DFT results

| crystal | space group | case | method | density of states within about 0.2 eV of the Fermi level [states/eV per atom] |
|---|---|---|---|---|
| AlCuAg(11-20) surface | P3m1 | slab thickness = 7.0 Å | GGA-PBEsol | 0.282 |
| ScLuPCl(11-20) surface | R3m | slab thickness = 7.6 Å | GGA-PBEsol | 0.562 |